[r²SCAN] amorphous In-Ga-Zn oxide (In:Ga:Zn = 4:2:3), O atom (bonded to 2 In and 2 Zn; 3.19 Å from the defect) at an O vacancy (charge +2; the missing O was bonded to 2 In and 1 Ga; nearest metals In at 2.3 Å, In at 2.3 Å, Ga at 2.4 Å, Zn at 2.6 Å and Zn at 3.4 Å) (remark: such values missed their lab check; a learned potential made the glass): nuclear quadrupole coupling constant C_Q of ¹⁷O = -2.05 MHz, asymmetry ηQ of the quadrupole coupling tensor = 0.77
[RPBE//rev-vdW-DF2] dissociation of adsorbed Si2H6 into 2 adsorbed SiH3 on Ru(0001) at a Si precoverage of 11.8 nm⁻², 1.02 nm² cell (remark: the layer has a lower arrangement that the search missed; a lower path, on which other bonds change too, may exist): transition-state energy relative to the gas-phase reactant = 1.15 eV
[transition-state theory on optB88-vdW//r²SCAN+rVV10] a-InGaZnO4 slab with 6.9 surface OH per nm², tetrakis(dimethylamido)hafnium adsorbed on a full inhibitor layer of aniline (bound by aniline + OH* → C6H6N* + H2O; 4.3 per nm²), less one molecule per cell,, 1.16 nm² cell, gas at 10 Pa (remark: not checked against measurements; one patch of a glass that a learned potential made; the slab has a lower form; with estimated vibrations): common logarithm of the fraction of sites occupied by the intact molecule at equilibrium at 250 °C, disregarding reactions = -4.8
[r²SCAN+rVV10] ClF adsorbed on bare Cu(111), coverage 1.14 per nm², reacted: split into F (on Cu) and Cl (on Cu), 1 Cl-F bond opened: shortest Cl-Cu bond length between adsorbate and surface = 2.34 Å, shortest F-Cu bond length between adsorbate and surface = 2.04 Å
[PBE0-D3(BJ)] gaseous ZnCl2(OMe2): dipole moment = 5.43 D, HOMO eigenvalue = -8.37 eV, computed HOMO-LUMO separation = 7.57 eV, zero-point vibrational energy (ZPVE) = 221.5 kJ mol⁻¹, S⦵(298 K) = 407 J/(mol K), harmonic ν̃ of the most intense IR band = 945 1/cm
[PBEsol ΔSCF on r²SCAN+rVV10 geometries] hexagonal La2O3(0001) hydroxylated to 10.0 OH groups/nm², Cl atom (in ClMoO2; bonded to Mo) of the adsorbed product of the step O-H* + MoO2Cl2 → O-MoO2Cl* + HCl, coverage 0.83 per nm² (remark: not checked against measurements; one of several forms of this termination; the surface is metastable, as it has a lower form; the product may have lower forms; a little less sure, as it converged slowly): Cl 2p3/2 CLS vs. Mo-bonded Cl in gas-phase MoO2Cl2 = -4.21 eV
[r²SCAN on HSE06 geometries] tetragonal TiSrO3, pair made of a strontium vacancy defect and hydrogen in an interstitial position (Vac_Sr–H_i), charge 0, spin 1/2, about C1 symmetry, nucleus: Ti with 6 O at 1.84 to 2.10 Å, 2.06 Å from the atom with the most spin (remark: this charge is never the stable one; some of the distortion may be the host's own): ⁴⁷Ti quadrupolar coupling constant = -11.2 MHz, local spin population from Voronoi analysis = -0.028 electrons
[r²SCAN+rVV10] ferroelectric Pca21-phase Hf0.75Zr0.25O2 with uncompensated V_O (3.12% of O sites), stress-free, one quasi-random Hf24Zr8O62 cell, uniform polarization reversal with the polar and spacer layers swapping roles (remark: not checked against measurements; an electronic state is unsure; a structure wasn't relaxed in its final electronic state): energy of the switched state relative to the initial state, with the dopant sites unchanged = 16.1 meV per formula unit